[transition-state theory on r2SCAN+rVV10] bare Ru(0001), reaction [C4H9S]* + Hf(OtBu)4 → OtBu* + [C4H9S]Hf(OtBu)3 (Hf(OtBu)4 = tetrakis(tert-butoxo)hafnium) at a full inhibitor layer of butanethiol (bound by BuSH → C4H9S* + ½ H2; 5.7 per nm²), less one molecule per cell,, 1.57 nm² cell, gas at 10 Pa (remark: not checked against measurements; a surface atom is drawn up, over an unknown barrier; an inhibitor lifts off the surface, over an unknown barrier; from a constrained structure, not a true saddle; the final products' energy is unknown; with estimated vibrations): log10 of the net rate per site in s⁻¹, ignoring competing reactions (150 °C) = -70.3, log10 of the net rate per site in s⁻¹, ignoring competing reactions (250 °C) = -57.9, log10 of the net rate per site in s⁻¹, ignoring competing reactions (350 °C) = -49.4
[transition-state theory on HSE06-D3(BJ)//r2SCAN+rVV10] a-SiO2 with a surface OH coverage of 4.1 per nm², reaction O-H* + Ru(cymene)(chd) → O-Ru(cymene)(chd·H)* (Ru(cymene)(chd) = (1,3-cyclohexadiene)(p-cymene)ruthenium) at a full inhibitor layer of bis(dimethylamino)dimethylsilane (bound by SiMe2(NMe2)2 + H* → SiC4H12N* + C2H7N; 2.1 per nm²), in-plane cell area 1.45 nm², pressure of the gas 10 Pa (remark: not checked against measurements; an unconfirmed saddle; one patch of a glass that a learned potential made; the product can fall back, so it assumes a further step that takes 1 s; the slab has a lower form; with estimated vibrations): log10 of the net rate per site in s⁻¹, ignoring competing reactions (150 °C) = -27.4, log10 of the net rate per site in s⁻¹, ignoring competing reactions (250 °C) = -25.3, log10 of the net rate per site in s⁻¹, ignoring competing reactions (350 °C) = -23.9